DFT results

Calculations on a (102̄)-oriented Pd₁₁Ni₃Sb₂ surface (C2/m) with r2SCAN yield a surface energy of 1.49 J/m2.